Computed values

Compound & Space group & Case & Theory & Density of states N(E) averaged over approximately E$_{F}$ ± 0.4 eV [states/eV per atom] \\
\hline
Ca$_{3}$Sn & P6$_{3}$/mmc & neutral Sn self-interstitial (Sn$_{\mathrm{i}}$), 24-atom supercell & SG4 & 0.443 \\